Calculated properties

monoclinic zirconium(IV) oxide, Cl on the O site next to an O interstitial, net charge -1, at the O lattice position having 3 Zr atoms 2.05 to 2.16 Å away / r2SCAN (remark: such values missed their lab check, which had only other elements) / Zr 3d XPS binding energy shift from the pristine host (initial-state approximation, one atom 2.0 Å away from the defect center): -0.08 eV / Zr 3d XPS binding energy shift from the pristine host (initial-state approximation, one atom 2.1 Å away from the defect center): -0.04 eV / Zr 3d XPS binding energy shift from the pristine host (initial-state approximation, one atom 2.5 Å away from the defect center): 0.07 eV / Zr 3d XPS binding energy shift from the pristine host (initial-state approximation, one atom 3.3 Å away from the defect center): 0.06 eV / Zr 3d XPS binding energy shift from the pristine host (initial-state approximation, one atom 3.8 Å away from the defect center): -0.01 eV
hafnium zirconate (Pc), C on the O site next to F on the O site, polar orthorhombic phase, alternating Hf and Zr (001) planes, charge state -3, at the O site coordinated by 2 Hf (2.12–2.24 Å) and 2 Zr (2.15–2.26 Å) and the O site coordinated by 2 Hf (2.04–2.13 Å) and 1 Zr (2.17 Å) / r2SCAN (remark: such values missed their lab check, which had only other elements) / Zr 3d XPS binding energy shift from the pristine host (initial-state approximation, one atom 2.5 Å away from the defect center): -1.91 eV / Zr 3d XPS binding energy shift from the pristine host (initial-state approximation, one atom 3.0 Å away from the defect center): -0.40 eV / Zr 3d XPS binding energy shift from the pristine host (initial-state approximation, one atom 3.7 Å away from the defect center): -1.19 eV / Zr 3d XPS binding energy shift from the pristine host (initial-state approximation, one atom 4.0 Å away from the defect center): -0.81 eV